Computed values

1. Y3FeGa5 [P-62m]: DFT (PBEsol) elastic constant C44 81.37 GPa, Poisson's ratio (Hill average) 0.239, longitudinal speed of sound in a polycrystal 4.931 km/s, transverse speed of sound in a polycrystal 2.886 km/s, elastic Debye temperature 358.6 K